DFT results

HSE predicts that ScNb3O6 in R-3 has a calculated minimum direct band gap of 1.09 eV, a calculated band-gap energy (incl. SOC) of 1.08 eV, a density of 5.14 g/cc and an E_hull (compound itself excluded from the hull) of 69 meV atom⁻¹. HSE gives NaGeB6 in Imma a calculated minimum direct band gap of 3.09 eV. HSE gives K3Na2AlGe2S8 in P1 a calculated minimum direct band gap of 3.76 eV. HSE predicts that ordered Ga0.2Al0.8As in R3m has a calculated minimum direct band gap of 2.08 eV, a calculated band-gap energy (incl. SOC) of 1.97 eV, a density of 4.00 g/cc and an E_hull (compound itself excluded from the hull) of 3 meV atom⁻¹.